First-principles data

an unsupported (011) nanosheet comprising 4 cationic layers of orthorhombic Pca21-ZrO₂ (polarization along c, 1 OH⁻ adsorbed on the positive surface and 1 H⁺ on the negative surface per 38 Å² cell) was studied in HSE06 on r2SCAN+rVV10 geometries (remark: not checked against measurements; sensitive to the arrangement of H; the k-mesh can miss a band edge), where its electron affinity E_vac − E_C (bulk E_C, surface with positive bound polarization charge) equals 2.46 eV and its electron affinity χ of the negatively poled surface, referenced to the bulk conduction band minimum equals 1.29 eV.
a free-standing (100) film of 6 cation layers cut from polar orthorhombic (Pca21) HfO2 (polar axis c, with 1 × (O replaced by 2 F) on each face per 25 Å² cell) was studied in HSE06 on r2SCAN+rVV10 geometries (remark: not checked against measurements; the k-mesh can miss a band edge), where its E_ea relative to the bulk conduction-band edge (mean of both sides) equals 2.95 eV.
an unsupported 8-cation-layer Hf₀.₅Zr₀.₅O₂ (1̄01) slab cleaved from the monoclinic P21/c phase (cations ordered in alternating Hf and Zr planes, 3 HCl per surface, in-plane cell area 35 Å²) was studied in r2SCAN+rVV10 (remark: not checked against measurements; sensitive to the arrangement of H; the k-mesh can miss a band edge), where its E_ea relative to the bulk conduction-band edge (mean of both sides) equals 4.17 eV.